DFT results

At the SevenNet-0 (machine-learned potential) level, Ba4SrCaN2Bi2 (space group Cmmm) shows an energy of formation of -0.8 eV/atom.
At the BEEF-vdW level, SrAuIn2Ge (space group I4mm) shows an energy of formation of -0.4 eV/atom.
According to MACE-MPA-0 (machine-learned potential), La2YCu3O6 (space group C2/m) has an energy of formation of -2.5 eV/atom.
At the PET-OMat-S+D3(BJ) (machine-learned potential) level, MgCuInTe3 (space group Cm) shows an energy of formation of -0.4 eV/atom.
At the TM level, Sr3Sc2ZrO9 (space group P-3m1) (remark: doubtful: it includes the strain energy of another functional's geometry) shows an energy of formation of -3.0 eV/atom.
According to SevenNet-0 (machine-learned potential), Ag2SO3 (space group P2_1/c) has an energy of formation of -0.7 eV/atom. In the lab, it shows a formation enthalpy of -117.3 kcal/mol, or -0.8478 eV/atom (298 K).
According to HSE06, Ca2Ir4ZnSi3 (space group P-4m2) has an energy of formation of -0.9 eV/atom.
At the r2SCAN level, AlB2-type U2Ti shows an energy of formation of -0.1 eV/atom.
At the PET-MAD-S 1.6 (machine-learned potential) level, MgPd5Al2 (space group I4/mmm) shows an energy of formation of -0.8 eV/atom.
According to r2SCAN+D3(BJ), C10H7P3 (space group P-1) has an energy of formation of 0.1 eV/atom.
At the r2SCAN+rVV10 level, PdIr3Ge2 (space group P-6m2) (remark: doubtful: it includes the strain energy of another functional's geometry) shows an energy of formation of 0.0 eV/atom.
At the PBEsol level, URh2Si2 (space group Fmmm) shows an energy of formation of -0.8 eV/atom.
According to vdW-DF2, BaLaCuS2Se (space group Cmcm) (remark: doubtful: it includes the strain energy of another functional's geometry) has an energy of formation of -1.8 eV/atom.
At the MACE-MPA-0 (machine-learned potential) level, Ge2HgS2Te (space group P-3m1) shows an energy of formation of -0.1 eV/atom.
At the MACE-MPA-0 (machine-learned potential) level, IrTl2BiO8 (space group Cmmm) shows an energy of formation of -0.9 eV/atom.
According to optPBE-vdW, C6H9GaF3NO (space group P21/c) has an energy of formation of -0.7 eV/atom.
At the r2SCAN level, Ti3Pt4 (space group I4/mmm) shows an energy of formation of -0.9 eV/atom.
According to PBE+U, NaLiV3O7 (space group Fmmm) has an energy of formation of -2.4 eV/atom.
At the r2SCAN level, Zn3CdHfO6 (space group R3m) shows an energy of formation of -1.8 eV/atom.
According to LDA, Ga2Se3 (space group Pnma) (remark: doubtful: it includes the strain energy of another functional's geometry) has an energy of formation of -0.5 eV/atom. As measured, Ga2Se3 (phase not stated) has a formation enthalpy of -406 kJ/mol (298 K, emf cell).
At the MACE-MPA-0 (machine-learned potential) level, TiNi3SiGe (space group P-6m2) shows an energy of formation of -0.3 eV/atom.
According to HSE06, FeRh4ZnSn2 (space group P4/mmm) (remark: not the ground state; doubtful: it includes the strain energy of another functional's geometry) has an energy of formation of -0.6 eV/atom.
According to revTPSS, Hf3PtS4Te4 (space group P2/m) (remark: doubtful: it includes the strain energy of another functional's geometry) has an energy of formation of -0.9 eV/atom.
According to r2SCAN+D3(BJ), SnPtSSe3 (space group Cm) has an energy of formation of -0.5 eV/atom.
At the HSE06 level, ScTaP2 (space group P4/mmm) (remark: doubtful: it includes the strain energy of another functional's geometry) shows an energy of formation of -1.1 eV/atom.
According to rev-vdW-DF2, ZnHgS2 (space group P2_1/m) has an energy of formation of -0.4 eV/atom.
According to HSE06, Nb3Ru4Ni (space group I4/mmm) (remark: doubtful: it includes the strain energy of another functional's geometry) has an energy of formation of -0.4 eV/atom.
According to r2SCAN, CsKSF6 (space group P312) has an energy of formation of -2.2 eV/atom.
According to mBEEF, Ga4NP2As (space group Pmm2) has an energy of formation of -0.3 eV/atom.
At the optB88-vdW level, Ag2TeI6 (space group R-3) shows an energy of formation of -0.5 eV/atom.
According to rev-vdW-DF2, MoPb2S4Se2 (space group P-3m1) (remark: doubtful: it relaxed to a cell whose proportions differ from the given one's by over 8%) has an energy of formation of -0.2 eV/atom.
According to SCAN+rVV10, InGa6P3As4 (space group R3m) (remark: doubtful: it includes the strain energy of another functional's geometry) has an energy of formation of -0.4 eV/atom.